Simulation summary

PBEsol gives orthorhombic Zr3MoO8 [C222] a V/N of 13.8 Å3/atom. HSE06 predicts that HfMoSi [Pnma] (remark: doubtful: it includes the strain energy of another functional's geometry) has an E_form of -0.77 eV atom⁻¹.